Computed values

At the PBEsol level, a single Zr adatom at an A step (with a square microfacet) of Hf(0001) shows a distance to the nearest Hf atom (at the step's foot) of 2.91 Å and a magnitude of its Hirshfeld spin moment (at the step's foot) of 0.00 μB.